PBEsol predicts that CsCP [R3m] has a mean high-frequency relative permittivity of 2.770, a mean long-wavelength refractive index of 1.664 and a n_e − n_o of 0.222.
AM05 predicts that strontium dioxide (SrO2) [Cmcm] (under biaxial strain of -1% in the (001) plane) has a mean high-frequency relative permittivity of 2.839 and a mean long-wavelength refractive index of 1.685.
r2SCAN gives Cs2NaLi3F6 [C2] a mean high-frequency relative permittivity of 2.217 and a mean long-wavelength refractive index of 1.489.
PBEsol gives KCaI2Br [P1] a mean high-frequency relative permittivity of 3.148 and a mean long-wavelength refractive index of 1.774.
LDA predicts that ordered Cs1.5Rb0.5S [P-4m2] (under 0.5 GPa) has a mean high-frequency relative permittivity of 3.612, a mean long-wavelength refractive index of 1.901 and a n_e − n_o of 0.000.
PBEsol predicts that Au2Cu2TiS4 [I-42m] (remark: doubtful) has a mean high-frequency relative permittivity of 11.36 and a mean long-wavelength refractive index of 3.371.
r²SCAN+D3(BJ)-ATM predicts that Rb4HCl3 [Cmmm] (under 8 GPa) has a mean high-frequency relative permittivity of 2.624 and a mean long-wavelength refractive index of 1.620.
r²SCAN+D3(BJ) predicts that Y2OS2 [Ibam] has a mean high-frequency relative permittivity of 5.763 and a mean long-wavelength refractive index of 2.401.